First-principles data

Mg3CdTe4 in P-43m, Ge on Te's site, an ordered alloy
functional: DD-RSH-CAM
distance between Ge and its nearest neighbor Cd in the 0 charge state: 2.65 angstrom
displacement of Ge from the lattice site in charge state 0: 0.10 angstrom
distance between Ge and its nearest neighbor Mg in the -1 charge state: 2.58 angstrom
displacement of Ge from the lattice site in charge state -1: 0.15 angstrom
distance between Ge and its nearest neighbor Mg in the -2 charge state: 2.52 angstrom
displacement of Ge from the lattice site in charge state -2: 0.25 angstrom